| formula | symmetry | method | resistivity at 300 K with current parallel to a [μΩ-cm] | 300 K resistivity in the b direction [μΩ-cm] | ρ_c(300 K) [μΩ-cm] |
|---|---|---|---|---|---|
| Ge1 Si1 Ti1 | Cmcm | DFT-r2SCAN | 17 | 49 | 15 |